Simulation summary

| Crystal | Symmetry | Functional | Result |
|---|---|---|---|
| tetragonal KNaMg2Sb2 | P4mm | r2SCAN+rVV10 | quadrupole coupling size (Na) 0.162 MHz; highest NQR line (Na) 0.081 MHz; field gradient Vzz (Mg) 0.175 ×10²¹ V/m²; field gradient's asymmetry (Mg) 0.42; quadrupole coupling size (Mg) 0.843 MHz; highest NQR line (Mg) 0.245 MHz |
| rhombohedral RbBrF6 | R-3m | DFT-r2SCAN | mean Bader charge (Rb) 0.94 e; mean Bader charge (Br) 2.42 e; mean Bader charge (F) -0.56 e |
| orthorhombic RbGd2Ag3Te5 | Cmcm | r2SCAN+rVV10 | largest spin moment within a sphere 7.02 μB; best other order less best altermagnet -1.4 meV per magnetic atom |
| orthorhombic Cs2ZrAs2 | Ibam | r2SCAN+rVV10 shifted to the HSE06 gap | calculated onset above band gap 0.01 eV; onset of direct absorption at 10 per μm 1.59 eV; direct absorption at 589 nm 13 per μm; efficiency of an ideal solar cell 0.5 μm thick by direct absorption 32.9 % |